Computed values

Task: estimate the r²SCAN result for Rh at the Σ19 (116)[1-10] symmetric tilt grain boundary in bcc Mo (most stable interstitial site, one solute atom per 0.61 nm²) (remark: this method missed its lab check).
Answer: impurity segregation energy with respect to the substitutional position in bulk Mo (negative = attractive) -1.62 eV